DFT results

Q: What does DFT-r2SCAN give for Ta at the Σ9 (114)[1-10] symmetric tilt grain boundary in fcc Cu (substituting for Cu 3.2 Å from the boundary plane, one solute atom per 1.08 nm²) (remark: this method missed its lab check)?
A: The segregation energy ΔE_seg from a bulk Cu substitutional site (negative if bound) is -0.02 eV.